Task: estimate the r2SCAN+rVV10 result for polar orthorhombic (Pca21) ZrO2 with Sr on 6.25% of the cation sites and compensating vacancies on 3.12% of the O sites, with the dopants filling adjacent cation planes in turn, normal to the polar phase's c axis (stress-free, Zr30Sr2O62 cell, single domain, axis 1 the long one and 3 along the polarization as counted from fluorite) (remark: not checked against measurements).
Answer: elastic stiffness coefficient c11 (Voigt notation) 349 GPa, elastic stiffness coefficient c22 (Voigt notation) 337 GPa, elastic stiffness coefficient c33 (Voigt notation) 359 GPa, elastic stiffness coefficient c23 (Voigt notation) 117 GPa, elastic stiffness coefficient c13 (Voigt notation) 116 GPa and elastic stiffness coefficient c12 (Voigt notation) 144 GPa

Task: estimate the r2SCAN+rVV10 result for layer-ordered wurtzite AlN with B on 16.7% of cation sites, all in every second (0001) cation layer (fully relaxed Al₄₀B₈N₄₈ supercell, single-domain) (remark: not checked against measurements).
Answer: elastic stiffness coefficient c11 (Voigt notation) 399 GPa, elastic stiffness coefficient c12 (Voigt notation) 136 GPa, elastic stiffness coefficient c13 (Voigt notation) 115 GPa, elastic stiffness coefficient c33 (Voigt notation) 411 GPa and elastic stiffness coefficient c44 (Voigt notation) 129 GPa

Q: What does LDA give for wurtzite-type GaN with scandium substituted on 12.5% of the cation sites (cell and ions relaxed to zero stress, one Ga₄₂Sc₆N₄₈ SQS cell, single ferroelectric domain) (remark: not checked against measurements)?
A: The elastic stiffness coefficient c11 (Voigt notation) is 330 GPa, the elastic stiffness coefficient c12 (Voigt notation) is 141 GPa, the elastic stiffness coefficient c13 (Voigt notation) is 116 GPa, the elastic stiffness coefficient c33 (Voigt notation) is 334 GPa and the elastic stiffness coefficient c44 (Voigt notation) is 86 GPa.

Task: estimate the HSE06 result for polar orthorhombic (Pca21) ZrO2 with Al on 18.8% of the cation sites and compensating vacancies on 4.69% of the O sites (stress-free, one quasi-random Zr26Al6O61 cell, single domain, axis 1 the long one and 3 along the polarization as counted from fluorite) (remark: not checked against measurements; the polar phase is strongly distorted).
Answer: elastic stiffness coefficient c11 (Voigt notation) 246 GPa, elastic stiffness coefficient c22 (Voigt notation) 331 GPa, elastic stiffness coefficient c33 (Voigt notation) 365 GPa, elastic stiffness coefficient c23 (Voigt notation) 135 GPa, elastic stiffness coefficient c13 (Voigt notation) 78 GPa and elastic stiffness coefficient c12 (Voigt notation) 133 GPa

Task: estimate the r2SCAN+rVV10 result for the polar o-phase of Hf₀.₅Zr₀.₅O₂ (Pca2₁) (film orientation (001), biaxial strain +1%, alloy model: one Hf₁₆Zr₁₆O₆₄ SQS, domain state: single, tensor axes: 1 = long axis, 3 = P direction from the fluorite reference) (remark: not checked against measurements).
Answer: elastic stiffness coefficient c11 (Voigt notation) 344 GPa, elastic stiffness coefficient c22 (Voigt notation) 394 GPa, elastic stiffness coefficient c33 (Voigt notation) 374 GPa, elastic stiffness coefficient c23 (Voigt notation) 121 GPa, elastic stiffness coefficient c13 (Voigt notation) 97 GPa and elastic stiffness coefficient c12 (Voigt notation) 122 GPa

Task: estimate the HSE06 result for wz-GaN:Mg,Si with 4.17% Mg and 4.17% Si as percentages of all cation sites (cell and ions relaxed to zero stress, one Ga₄₄Mg₂Si₂N₄₈ SQS cell, single ferroelectric domain) (remark: not checked against measurements).
Answer: elastic stiffness coefficient c11 (Voigt notation) 363 GPa, elastic stiffness coefficient c12 (Voigt notation) 132 GPa, elastic stiffness coefficient c13 (Voigt notation) 97 GPa, elastic stiffness coefficient c33 (Voigt notation) 394 GPa and elastic stiffness coefficient c44 (Voigt notation) 100 GPa

Task: estimate the PBEsol result for polar orthorhombic (Pca21) ZrO2 with Ga on 12.5% of the cation sites and compensating vacancies on 3.12% of the O sites ((111) film at +2% biaxial strain, one quasi-random Zr28Ga4O62 cell, single domain, axis 1 the long one and 3 along the polarization as counted from fluorite) (remark: not checked against measurements; the polar phase is strongly distorted).
Answer: elastic stiffness coefficient c11 (Voigt notation) 248 GPa, elastic stiffness coefficient c22 (Voigt notation) 335 GPa, elastic stiffness coefficient c33 (Voigt notation) 339 GPa, elastic stiffness coefficient c23 (Voigt notation) 116 GPa, elastic stiffness coefficient c13 (Voigt notation) 72 GPa and elastic stiffness coefficient c12 (Voigt notation) 96 GPa

Q: What does PBEsol give for Gd–Ti co-doped polar o-phase HfO₂ (Pca2_1) with Gd on 6.25% and Ti on 3.12% of cation sites, compensated by vacancies on 1.56% of O sites (zero stress, single Hf₂₉Gd₂TiO₆₃ SQS, single domain, axis 1 ∥ long axis, axis 3 ∥ P (fluorite reference)) (remark: not checked against measurements)?
A: The elastic stiffness coefficient c11 (Voigt notation) is 362 GPa, the elastic stiffness coefficient c22 (Voigt notation) is 378 GPa, the elastic stiffness coefficient c33 (Voigt notation) is 380 GPa, the elastic stiffness coefficient c23 (Voigt notation) is 130 GPa, the elastic stiffness coefficient c13 (Voigt notation) is 118 GPa and the elastic stiffness coefficient c12 (Voigt notation) is 146 GPa.